monoclinic HfO2(001) after fluorination, with 7.6 F atoms/nm² in bridge sites, surface Hf atom (bonded to 4 O and 2 F, and to Cl of the adsorbate; 0.9 Å below the adsorbate-free surface's top heavy atom) beside reacted SiMe3Cl (split into C3H9Si (on O) and Cl (on Hf)), θ = 0.95 nm⁻²
functional: r²SCAN ΔSCF on r²SCAN+rVV10 geometries
remark: its lab check passed, but had no case like this; one of several forms of this termination; the surface is metastable, as it has a lower form; other products may be lower; less sure for a transition metal in a compound
Hf 4f7/2 chemical shift referenced to the substrate's own Hf 4f7/2 line: 0.50 eV
ΔBE_initial(Hf 4f7/2) vs. substrate peak: 0.34 eV
Hf 4f7/2 final-state shift vs. the substrate line: 0.16 eV

α-cristobalite SiO2(101) with 4.9 single silanols per nm², Hf atom (in C2H8HfInO3; bonded to 3 O, and to 2 O of the surface) of the adsorbed product of the step Hf-O-H* + InMe3 → Hf-O-InMe2* + CH4 (earlier: HfCl4 binds at O-H and loses Cl as HCl, then H2O replaces the grafted group's Cl with OH, releasing HCl (three times)), coverage 0.61 per nm²
functional: HSE06 ΔSCF on r²SCAN+rVV10 geometries
remark: not checked against measurements; the product may have lower forms; less sure for a transition metal in a compound
hafnium 4f7/2 core-electron binding energy shift (ΔCEBE) from Hf bonded to 4 Cl in gaseous HfCl4: -1.79 eV